formula & system & theory & result \\
\hline
first transition state in the aqueous cleavage of the Si-Si bond of Si(OSiH3)3-SiH3 (a cluster model of silicon under its native oxide) by F⁻ & 3 further explicit waters, etchant at 1 mol/L, associative path; at this point: Si-F forms & B3LYP-D4/C-PCM & Si(central)–Si(leaving) bond length 2.323 angstrom; imaginary-mode frequency νi (magnitude) 76 cm-1; bond-forming Si–F distance 2.230 angstrom; angle between the incoming and leaving groups at the reaction center 74 deg \\
the first transition state in the aqueous oxidation of the Si-Si bond of Si(SiH3)(NH2)(OH)-SiH3 (a cluster model of silicon with nitrogen) by peracetic acid & 3 further explicit waters, etchant at 1 mol/L, multistep oxidation; at this point: Si-O forms & B3LYP-D4/C-PCM & Si(central)–Si(leaving) bond length 2.353 angstrom; imaginary-mode frequency νi (magnitude) 107 cm-1; bond-forming Si–O distance 2.359 angstrom; angle between the incoming and leaving groups at the reaction center 77 deg \\